Simulation summary

Formula, Case, Functional, Remark, Result
reaction Ru(CH2CHCH2)2(cod)* → Ru(CH2CHCH2)(CH2CCH2)(cod)* + H* on Ru(0001), "cod: 1,5-cyclooctadiene", optB88-vdW//rev-vdW-DF2, this method puts whole depositions too far uphill; a bond is so stretched that an adsorbate may be little more than its pieces, ΔE of reaction with adsorbates at infinite separation -1.65 eV
carbon-doped oxide (SiCOH) with two CH3 for every three Si (amorphous Si27C18O45H54 model), "one Ar atom, diffusion bottleneck in a single cell, its center 1.71 Å from the closest atom of the guest-free glass, closest contact d(Ar–H) = 2.58 Å", rev-vdW-DF2 on r2SCAN+rVV10 geometries, not checked against measurements; the glass is a bond-switching model, "Ea for permeation (highest transition state on the easiest route through the glass vs. the free gas) 0.06 eV; diffusion energy barrier ΔE_diff (top of the easiest pathway through the glass, with the lowest-energy site as zero) 0.24 eV"
polar Pca2₁ phase of Hf0.5Zr0.5O2 with 6.25 cat.% Sc and compensating vacancies on 1.56% of O sites, "(111) epitaxial film, biaxial strain of +1%, alloy modelled by one Hf15Zr15Sc2O63 SQS, spatially uniform switching via a tetragonal structure", r2SCAN+rVV10, not checked against measurements, "polarization reversal barrier 44.9 meV per formula unit; energy offset of the reversed-polarization state from the starting state, without dopant migration 6.7 meV per formula unit; c-axis spontaneous polarization, half the polarization change on switching 47.8 μC/cm²; spontaneous polarization in the film thickness direction 27.5 μC/cm²"
Al(CH3)Cl2(ads) → AlCl2(ads) + CH3(ads) on RuAl(100) with Al termination, -, harmonic transition-state theory on rev-vdW-DF2, this method missed its lab check on barriers, "log10(k1/s⁻¹), forward step, T = 200 °C 2.3; log10(k1/s⁻¹), forward step, T = 300 °C 4.2; log10(k1/s⁻¹), forward step, T = 400 °C 5.5; log10 of the backward rate constant in site⁻¹ s⁻¹ at 300 °C and unit coverages 9.5; log10 of the reactive sticking probability at 300 °C 0.0"
a-GaZnO (Ga:Zn = 5:1), "O atom (neighbours Ga at 1.80 Å (which has 3 O), Ga at 1.91 Å (5 O), Zn at 1.95 Å (5 O); 2.93 Å from the defect) at an O vacancy holding one H (charge 0; as H on metal; the missing O was bonded to 3 Ga; nearest metals Ga at 1.9 Å, Ga at 1.9 Å, Ga at 2.0 Å, Ga at 3.6 Å and Zn at 3.7 Å)", LAK on r2SCAN geometries, not checked against measurements; a learned potential made the glass; this form is never the stable one in HSE06, A_iso(¹⁷O) -49.5 MHz; ¹⁷O hyperfine tensor eigenvalue closest to zero -39.1 MHz; ¹⁷O hyperfine tensor eigenvalue of second-largest magnitude -39.4 MHz; ¹⁷O hyperfine coupling Azz (largest-magnitude principal value) -70.0 MHz
bare W(110), "reaction Hf(OiPr)4 → C12H27HfO4* + H* (by C-H scission; Hf(OiPr)4 = tetraisopropoxohafnium) at a full inhibitor layer of acetic acid (bound by AcOH → C2H3O2* + ½ H2; 7.4 per nm²), 1.48 nm² cell, gas at 10 Pa", transition-state theory on rev-vdW-DF2//r2SCAN+rVV10, "not checked against measurements; from a constrained structure, not a true saddle; the inhibitors move aside, over an unknown barrier; with estimated vibrations", "Ea(from adsorbed state, 250 °C) in the Arrhenius rate law 4.28 eV; common logarithm of the forward reaction rate coefficient (per second, from the adsorbed state) at 250 °C -31.6; log10 of the reaction probability per surface collision at 250 °C -45.3"
amorphous Al2O3 with 7.2 OH per nm², "I atom (bonded to Ti; accepting an H bond from O; one of 3 alike) of intact adsorbed TiI4, coverage 0.90 per nm²", r2SCAN+rVV10, "one small patch, and a learned potential made the glass; the surface is metastable, as it has a lower form; partly dissociated, with a bond stretched by over 18%; a bond of the surface opens", I-Ti bond distance 2.64 Å; r(H···A) as hydrogen-bond acceptor from O–H 2.47 Å; height above the topmost non-hydrogen atom of the adsorbate-free surface 1.9 Å
gaseous RuF(CO)2, name: dicarbonylfluororuthenium, r2SCAN-D4//ωB97X-D3(BJ), not checked against measurements; a ground state's spin is unsure, adiabatic ionization energy (AIE) 9.28 eV